DFT results

BEEF-vdW gives Co_Os^{0} in tetragonal Sr2CoOsO6 (40-site supercell, all Δμ = 0 relative to the elemental phases) (remark: doubtful: it includes the strain energy of another functional's geometry) a ΔEf of 0.3 eV.
N12 gives a neutral N vacancy (site 5 of 8) in InGaAl2N4 (space group P3m1) (48-atom cell, from the pure elements) (remark: doubtful: it includes the strain energy of another functional's geometry) a ΔEf of 4.7 eV.